Compound  Symmetry  Case  Functional  Remark  Result
gas-phase reaction between SiH2Cl2 and SiHCl yielding the insertion product SiH2ClSiHCl2  -  -  transition-state theory with Eckart tunneling on CCSD(T)//ωB97X-D3(BJ)  the same calculation in ωB97M-V missed its lab check on rates; overstated, as the saddle lies below the reactants; may be far slower at low pressure  log₁₀[k_∞(100 °C)/(cm³ molec⁻¹ s⁻¹)] -15.9; log₁₀[k_∞(200 °C)/(cm³ molec⁻¹ s⁻¹)] -15.5; log₁₀[k_∞(300 °C)/(cm³ molec⁻¹ s⁻¹)] -15.3; log₁₀[k_∞(400 °C)/(cm³ molec⁻¹ s⁻¹)] -15.1
monoclinic ZrO2  P21/c  N on O's site next to Sc on Zr's site, charge +1, spin 1/2, on the O site with 3 Zr at a mean 2.09 Å, about C1 symmetry, nucleus: Sc with 6 O at 2.06 to 2.27 Å and 1 N at 2.13 Å, part of the defect, 2.13 Å from the atom with the most spin  r²SCAN on HSE06 geometries  -  spin density integrated over the atom's Voronoi cell -0.006 electrons
gas-phase ligand-exchange reaction SiH(OCH3)3 + SiH4 → SiH2(OCH3)2 + SiH3OCH3  -  -  ωB97M-V//ωB97X-D3(BJ)  not checked against measurements  H(products) − H(reactants) at 298 K 36.4 kJ/mol; molar Gibbs energy change on reaction at 100 °C and a pressure of 1 bar 27.6 kJ/mol; molar Gibbs energy change on reaction at 200 °C and a pressure of 1 bar 24.7 kJ/mol; molar Gibbs energy change on reaction at 300 °C and a pressure of 1 bar 21.8 kJ/mol; molar Gibbs energy change on reaction at 400 °C and a pressure of 1 bar 18.7 kJ/mol
clean TiN(100)  -  reaction B2H6 → H* + B2H5* (dissociative adsorption), in-plane supercell area 1.16 nm²  r²SCAN+rVV10  -  ΔZPE‡ (transition state minus adsorbed state) -0.15 eV; ZPE correction to the apparent activation barrier, measured from the separated reactants -0.12 eV; zero-point correction to E_ads before reaction 0.03 eV; change in zero-point energy from the separated reactants to the product -0.08 eV
Si(100)-(2×1):H,OH with one of each on every dimer and all OH along the same edge of the row  -  Ti atom (bonded to 4 I, and to O of the surface) of intact adsorbed TiI4, adsorbate coverage of 0.85 per nm²  r²SCAN ΔSCF on r²SCAN+rVV10 geometries  not checked against measurements; the surface is metastable, as it has a lower form; less sure for a transition metal in a compound  initial-state part of the Ti 2p3/2 shift (relative to Ti bonded to 4 I in gaseous titanium tetraiodide) -0.26 eV
vitreous La2Si2O7  -  one Ar atom, at the bottleneck in one periodic cell, closest contact 2.69 Å between Ar of the gas and O of the glass, opening centred 1.72 Å from the nearest atom of the undisturbed structure  r²SCAN on r²SCAN+rVV10 geometries  not checked against measurements; a learned potential made the glass; bonds of the glass change; what the saddle joins is unconfirmed; the top is approximate, as no saddle converged  activation energy for permeation, from the gas phase to the top of the easiest path through the glass 3.04 eV; bottleneck energy of the easiest diffusion path through the glass, relative to the most stable site 2.90 eV
amorphous SiO2 with 2.1 OSiMe3 and 2.1 OH per nm²  -  etch step (*O)3Si(OSi(CH3)3) + HCl(g) → (*O)3SiCl + Si(CH3)3(OH)(g) (HCl replacing OSi(CH3)3), at the Si that starts bonded to O at 1.59, O at 1.61, O at 1.65 and O at 1.65 Å, whose 1.59 Å bond breaks, 1.45 nm² cell  r²SCAN+rVV10  one patch of a glass that a learned potential made; one site of one small amorphous model; the saddle covers only a later part of the step; so low a frequency is only rough  lower-bound value of the transition structure's imaginary frequency 53 cm^-1
zinc-blende AsGa  -  Co(i) defect, defect charge +1, spin magnetic moment 2 μ_B  HSE06 (partly with r²SCAN force constants) + T-matrix  not checked against measurements; the defect's scattering is probably a little low; a charged defect's resonance can depend on the cell's size; leaves out scattering by the defect's spin or reorientation  first (lowest) phonon-scattering resonance frequency, from phase shifts, whether sharp or broad 3.6 THz
ScF3(100) at its fivefold site  -  reaction Sc* + 3 F* + NMe3(g) → Sc vacancy + ScF3(NMe3)(g) at a top Sc atom (originally bonded to 5 F), 1.62 nm² cell  ωB97M-V//r²SCAN+rVV10  not checked against measurements; includes a rearrangement of the surface; the vacancy's form may be peculiar to r2SCAN+rVV10  overall energy of reaction per atom etched 3.76 eV
amorphous indium-gallium oxide (1:2 In:Ga)  -  O atom (bonded to 2 In and 1 Ga; 3.06 Å from the defect) at an O vacancy holding one H (charge +1; as H on metal; the missing O was bonded to 3 In and 1 Ga; nearest metals Ga at 1.9 Å, In at 2.1 Å, In at 2.3 Å, In at 2.7 Å and In at 3.6 Å)  DFT-r2SCAN  such values missed their lab check; a learned potential made the glass  electric quadrupole coupling constant C_Q of the O-17 nucleus 5.83 MHz; electric-field-gradient (EFG) asymmetry η 0.45
gas-phase ligand-exchange reaction GaH(CH3)2 + SiH4 → GaH2(CH3) + SiH3CH3  -  -  r²SCAN-D4//ωB97X-D3(BJ)  not checked against measurements  activation enthalpy ΔH‡ at 298 K for the singlet pathway from isolated reactants 97.1 kJ/mol
second transition state in the aqueous cleavage of the Si-O bond of Si(CH3)2-O in the ring Si(CH3)2O(SiH2O)3 (a cluster model of a low-k organosilicate) by OH⁻  -  3 further explicit waters, etchant at 1 mol/L, associative path; at this point: Si-O breaks  ωB97M-V/SMD//B3LYP-D4  -  Wiberg bond index of the Si–O bond to the leaving group 0.19; IAO-derived charge of the silicon center 1.66 e; leaving O atom charge (IAO) -1.04 e
reaction MoHCp(CO)3* → MoH(CO)3* + (Cp)* on Mo(110) precovered with 11.4 O per nm²  -  slab cell with a surface area of 1.75 nm²  r²SCAN+rVV10//rev-vdW-DF2  the same calculation in rev-vdW-DF2 missed its lab check on clean surfaces' barriers; a bond is so stretched that an adsorbate may be little more than its pieces; it may split as it lands; the layer has a lower arrangement that the search missed; the barrier may be far too high, as the path may not begin at the reactant's lowest pose; the layer rearranges into a higher form than its reference, and a lower one may exist; DFT didn't follow the whole path  intrinsic activation energy of the surface step, from the adsorbed reactant 4.40 eV
HfO4Zr  #7  S(O) defect, O site, CN = 2 Hf + 2 Zr, ⟨d⟩ = 2.19 Å, M = 0 μB (q = +4) and 1 μB (q = +3), metastable geometry for q = +3  DFT-HSE06  it has rearranged away from the named sites; one charge is never the lowest (negative U)  configuration coordinate displacement ΔQ for the +4/+3 transition 5.53 amu^½ Å; largest single-atom relaxation between charge states +4 and +3 0.70 Å
amorphous indium-zinc oxide (1:5 In:Zn)  -  O atom (neighbours Zn at 1.91 Å (which has 4 O), Zn at 1.96 Å (3 O), Zn at 2.03 Å (4 O), In at 2.16 Å (5 O); 2.51 Å from the defect) at an O vacancy (charge 0; the missing O was bonded to 1 In and 3 Zn; nearest metals Zn at 1.7 Å, Zn at 1.7 Å, Zn at 1.7 Å, In at 2.5 Å and In at 3.4 Å)  LAK with a full core hole on r²SCAN geometries  such values missed their lab check; a learned potential made the glass  O K-edge XANES onset shift (same atom, with defect minus without) -0.41 eV; O K-edge XAS spectral centroid relative to that of the same atom in the absence of the defect -0.17 eV
amorphous In-Zn oxide (In:Zn = 1:2)  -  mean spectrum of 8 random O atoms, defect-free, quenched sample 7, 1 eV broadening, energy scale calibrated to ZnO's measured peak  LAK with a full core hole on r²SCAN geometries  such values missed their lab check; a learned potential made the glass  O K-edge absorption onset at a cross section of 0.25 Mb 531.67 eV; O K-edge absorption centroid position in the 528–548 eV window 538.34 eV; energy position of peak 1 of 2 in the O K-edge X-ray absorption near-edge structure 534.1 eV; position of the 2nd of 2 oxygen K-edge absorption peaks 537.5 eV
amorphous gallium-zinc oxide (1:5 Ga:Zn)  -  mean spectrum of 56 random O atoms, pristine, broadened by 1 eV, energies aligned to the experimental peak of ZnO  r²SCAN with half a core hole  such values missed their lab check; a learned potential made the glass  O K-edge absorption onset at a cross section of 0.25 Mb 532.12 eV; O K-edge absorption centroid position in the 528–548 eV window 538.92 eV; position of the only O K-edge absorption peak 537.3 eV
bixbyite In2O3(111) ALD starting surface with 3.4 bridging hydroxyls (OH) per nm²  -  reaction O-InMe2* + H2O2 → O-InMe(OMe)* + H2O (oxidant's insertion; following O-H* + InMe3 → O-InMe2* + CH4; the grafted In is bonded to one O and one OH of the surface), in-plane supercell area 1.78 nm²  HSE06-D3(BJ)//r²SCAN+rVV10  not checked against measurements  ΔE_ads before reaction (negative if bound) -1.39 eV; reaction energy at the most stable site found, from separated reactants to separated products -3.28 eV
amorphous indium-gallium oxide (1:5 In:Ga)  -  Ga atom (bonded to 4 O at 1.81 to 1.89 Å), defect-free quenched configuration #6  HSE06 on r²SCAN geometries  such values missed their lab check; a learned potential made the glass  ⁷¹Ga quadrupole coupling C_Q (eQV_zz/h) -16.3 MHz
near-interface V_Si at SiO2/4H-SiC(1-100)  -  interface 2, 3.8 Å deep in SiC (4H polytype), site with C coordination number 4  DFT-HSE06  one site in one model; a metastable level; the defect moves or rebonds away from this site; this method missed its lab check  defect level (0/-1) above E_V of 4H-SiC 2.45 eV; 0/-1 charge-transition level with respect to the 4H-SiC CBM, positive below it 0.69 eV; 0/-1 trap level above the valence band edge of amorphous SiO2 4.94 eV; E_c − E(0/-1), amorphous SiO2 2.53 eV
decomposition of adsorbed SiI3OCH(CH3)2 to adsorbed CH3CH(CH3)O and adsorbed SiI3 on Si/Ti-terminated Ti5Si3(0001)  -  -  optB88-vdW//rev-vdW-DF2  not checked against measurements; the program warned about an electronic state; an adsorbate has partly split  reaction energy for separately adsorbed reactants and products -1.97 eV
adsorbate-free Ir(111)  -  band of the Ir-C stretch of CH2 bonded to C and Ir (2 modes per cell) at the reacting site after the step ZnEt* → Zn* + Et* (earlier: ZnEt2 dissociates at its bond to Et), 1.0 nm² per periodic cell  rev-vdW-DF2  such values missed their lab check in r2SCAN+rVV10; the product may have lower forms  mean harmonic wavenumber weighted by IR intensity 463 cm^-1
migration of interstitial H along the Σ5 (210) symmetric tilt grain boundary about [001] in CsCl-structured RuAl  -  -  DFT-PBEsol  not checked against measurements  energy barrier to migration along [001] 0.32 eV; energy barrier to migration along [1-20] 0.76 eV; minimum migration barrier over directions, relative to the bulk value 0.13 eV; migration barrier in the easiest direction minus the bulk's, plus the segregation energy -0.33 eV
clean β-Si3N4(0001) surface  -  surface N atom (bonded to 2 Si, and to Ga of the adsorbate; 0.2 Å below the adsorbate-free surface's top heavy atom) beside intact adsorbed GaEt3, adsorbate coverage of 0.67 per nm²  r²SCAN+rVV10  the surface is metastable, as it has a lower form; partly dissociated, with a bond stretched by over 18%; at best metastable, as a reacted form is lower  shortest N–Si bond length 1.66 Å; maximum N–Si bond length 1.75 Å; length of the N-Ga bond to the adsorbed species 1.93 Å